- Ba₂SrTi₃O₉ [Cmmm], +3% (001) biaxial strain: PBEsol m_e* 0.60 m0
- MgZrTa₂O₈ [Cm], biaxially strained by +3% in the (001) plane, cell otherwise fixed: PBE m_e* 1.54 m0
- SiPBr [Ima2]: LDA m_e* 0.47 m0
- In₂GaAlS₆ [P6̄m2], external pressure of 2 GPa: r2SCAN m_e* 0.17 m0
- InAlO₃ [Cc], +3% axial strain in the [010] direction: PBE+D3 m_e* 0.38 m0
- LaSb₃O₈ [Cm], cell parameters taken from LaBi₃O₈: TPSS m_e* 1.38 m0
- anatase (TiO₂), -3% (100) biaxial strain: r2SCAN m_e* 0.60 m0 [experiment: unstrained TiO2 (anatase, I41/amd): electron mass 1 m_e (approximate)]
- K₅Cl₃Br₂ [R3̄m], applied [0001]–[112̄0] shear of +2.4%: PBEsol m_e* 0.41 m0
- WMo3S8 [Pmm2]: GFN1-xTB (tight binding) (remark: doubtful: it relaxed to a cell whose proportions differ from the given one's by over 8%) m_e* 0.83 m0
- BaMnO₃ [R3m], +3% (0001) biaxial strain: r2SCAN (remark: doubtful) m_e* 5.95 m0
- Hf₂GeSiO₈ [I4̄m2], applied [110]–[001] shear of +3%: PBEsol m_e* 0.55 m0
- SnSrTi₂O₆ [P4/mmm]: PBEsol (remark: doubtful) m_e* 0.59 m0
- W₂Se₃S, sheet: PBEsol m_e* 0.36 m0
- Sn₃ZnO₄ [P1̄]: PBE+D3(BJ) m_e* 0.47 m0
- CsNaNiF₆ [F4̄3m]: PBE m_e* 3.92 m0
- HfZrSn₂O₈ [Pmmm]: LDA m_e* 0.30 m0
- RbGeBrI₂ [Cm], uniaxial ε_[001] = +3.6%, ε_⊥ = 0: PBEsol m_e* 0.26 m0
- ZrSSe [P3m1]: PBE+D3(BJ) m_e* 0.51 m0
- Cs3RbPt2Cl12 [P-4m2], +2.25% shear strain between [001] and [100]: PBEsol (remark: doubtful) m_e* 0.99 m0
- ScAlO₃ [C2/m]: LDA (remark: doubtful) m_e* 1.31 m0
- GaVO4 [Cmmm]: PBEsol m_e* 0.72 m0
- NaLaTi₂O₆ [Amm2], +2.4% (010) biaxial strain: PBE m_e* 0.81 m0
- ZrSnS₄, sheet, biaxially strained in plane by +1%: WC (remark: doubtful: the gap is so narrow that the bands may be inverted) m_e* 0.40 m0
- monoclinic SrC₂: rSCAN m_e* 0.52 m0
- GeSi₅N₈ [R3̄m]: r2SCAN m_e* 0.34 m0
- In₂Ga₂AlP₅ [C2], C2 ordering: MS2 m_e* 0.22 m0
- GeTiO3, sheet: LDA m_e* 2.40 m0
- SiGe3O8 [Immm]: LDA m_e* 0.30 m0
- YIn₃O₆ [R3]: r2SCAN+rVV10 m_e* 0.28 m0
- Cs2PbO3 [Cmcm], +3% biaxial strain in the (001) plane: PBE m_e* 0.46 m0
- YInN₂ [Cmmm]: PBEsol m_e* 0.14 m0
- YSc2In2N5 [Imm2], +2% biaxial strain in the (001) plane: LDA m_e* 0.27 m0